Computed values

Zn2SnO4 (P4122) with Hf at 3.12% of the Zn positions and a dopant density of 7.7×10^20 cm^-3, ordered neutral dopant array, site with 6 oxygen neighbours, undoped r2SCAN cell, site symmetry 2 by r2SCAN meta-GGA (remark: not checked against measurements) → mean nearest-neighbor distance of Hf 2.083 Å, shortest nearest-neighbor distance of Hf 2.010 Å, longest nearest-neighbor distance of Hf 2.167 Å, displacement of Hf from the lattice site 0.06 Å, mean nearest-neighbor distance of the replaced atom in the undoped host 2.123 Å
HfZrO4 (Pc), N dopant on an O site complexed with a Si dopant on a Hf site, polar orthorhombic phase, Hf and Zr in alternate (001) planes, charge -1, at a 4-fold site of O, C1 symmetry, local vibrational mode: the 3rd highest of 3 by r2SCAN meta-GGA (remark: its lab check passed, but had no case like this) → isotope shift of the harmonic wavenumber (³⁰Si in place of ²⁸Si at the defect's Si) -2.3 cm-1, isotope shift of the harmonic wavenumber (¹⁵N in place of ¹⁴N at the defect's N) -4.6 cm-1
monoclinic HfO2(001) hydroxylated to 7.6 bridged OH groups/nm², N atom (bonded to 2 C and Hf, and to Hf of the surface; one of 2 alike) of intact adsorbed Hf(NMe2)4, at a coverage of 0.95/nm² by r2SCAN ΔSCF on r2SCAN+rVV10 geometries (remark: its lab check passed, but had no case like this; at best metastable, as a reacted form is lower) → core-level N 1s binding energy (from the vacuum level of the adsorbate-free surface, calibrated to one measured line) 402.65 eV
amorphous oxide with a metal composition of In:Ga:Zn = 1:1:2, H atom (neighbours Zn at 1.62 Å (which has 3 O), Zn at 1.66 Å (3 O), In at 2.37 Å (4 O); nearest O at 2.86 and 2.90 Å) at an O vacancy holding one H (charge -1; as H on metal; the missing O was bonded to 1 In, 1 Ga and 2 Zn; nearest metals In at 2.0 Å, Zn at 2.0 Å, Zn at 2.1 Å, Ga at 2.2 Å and Zn at 3.4 Å) by r2SCAN meta-GGA (remark: such values missed their lab check, which had only other elements; a learned potential made the glass; metals trap two of the electrons, and in HSE06 such forms are almost never as stable as charge +1; the sign means little, as η is near 1) → quadrupole coupling C_Q of ²H 0.055 MHz, field-gradient asymmetry η 0.95